Formula & Symmetry & System & Theory & Remark & Result \\
\hline
BaIr2In9 & P6/mmm & Cd substituting for In (10-fold site), 1 in 18 & r²SCAN+SOC & doubtful: it includes the strain energy of another functional's geometry & ΔE$_{sub}$ 0.1 eV \\
InAl$_4$BP$_6$ & Cm & - & DFT-r2SCAN & - & electron effective mass m* 0.28 m₀ \\
USbTe & P4/nmm & Re$_{U}$ defect, 1 out of 8 & DFT (LDA) & - & N(E) within ~0.4 eV of E$_F$ 2.053 states/eV per atom; spin polarization near the Fermi level 79.75 %; total magnetization of the cell 15.2 Bohr magnetons; highest spin moment of any atom 2.176 Bohr magnetons \\
L12 Ni3Sn & Pm-3m & Zr substituting for Sn, 1 in 8 & DFT-r2SCAN & - & N(E) within ~0.4 eV of E$_F$ 0.741 states/eV per atom \\
Hf2S & P63/mmc & Sb substituting for Hf, 1 in 16 & DFT-r2SCAN & - & length of lattice vector a 3.373 Å; unit cell dimension c 11.95 Å; average bond length at the dopant site (3 nearest neighbors) 2.885 Å; per-atom volume change ΔV/V$_0$ 1.295 % \\
FrY2F7 & Cmmm & neutral Y interstitial, 30-atom cell, from the pure elements & DFT-r2SCAN & - & E$_f$ 4.2 eV \\
(11$\bar{2}$0)-oriented LaPtSbO$_6$ surface & P312 & d$_{slab}$ = 10.5 Å & DFT-r2SCAN & - & E$_{vac}$ − E$_{CBM}$ 5.1 eV \\
Ba$_2$ScO$_4$ & I4/mmm & - & DFT (LDA) & doubtful: it includes the strain energy of another functional's geometry & formation energy per atom -3.2 eV atom⁻¹ \\
FeSN & Pmn2$_1$ & - & DFT (LDA) & doubtful: it includes the strain energy of another functional's geometry & formation energy per atom -0.5 eV atom⁻¹ \\
ordered SrS$_{0.25}$Se$_{0.75}$ & Cmmm & - & DFT-HSE06 & - & theoretical energy gap 3.1 eV \\
NaIrS2 & P-3m1 & (11-20) surface, 9.1 Å film & DFT (LDA) & doubtful: it includes the strain energy of another functional's geometry & specific surface energy 1.4 J/m2 \\
Pd5CuIn2 & Pbam & neutral Pd vacancy (site 3 of 3), 32-atom cell, from the pure elements & r²SCAN+SOC & doubtful: it includes the strain energy of another functional's geometry & E$_f$ 1.4 eV \\
hexagonal Gd2O3 & P-3m1 & (11-20) surface, 5.6 Å film & DFT-PBEsol & - & specific surface energy 1.5 J/m2 \\
ZrGeO4 & I41/a & Ni substituting for Zr, 1 in 4 & DFT-PBEsol & - & theoretical width of the largest electronic gap close to E$_F$ 2.752 eV; theoretical ε(lowest unoccupied) − ε(highest occupied) 0.579 eV \\
(010)-oriented TlHfSe$_2$Cl surface & P2$_1$/m & d$_{slab}$ = 11.3 Å & DFT-HSE06 & - & mean NN distance 2.577 Å; slab thickness between the outermost nuclei 12.50 Å; separation of the closest pair of atoms 2.341 Å \\
Ru4Pt & P63/mmc & (10-10) surface, 9.4 Å film & DFT-HSE06 & - & theoretical energy gap 0.0 eV \\